Computed values

sodium digermanate (C2/m) by DFT-r2SCAN -> mean distance from the Ge site to its 5 nearest neighbours 1.846 Å